DFT results

Compound  System  Functional  Remark  Change in adsorbate binding energy from the clean surface (positive = weakened, negative = strengthened) [eV]
H<sub>2</sub>O/Ru(0001) with 2.5 acac nm⁻² preadsorbed  1.59 nm² cell, acac: acetylacetonate  optB88-vdW//rev-vdW-DF2  the same calculation in rev-vdW-DF2 missed its lab check on clean surfaces; the clean surface's cell may differ in width  -0.64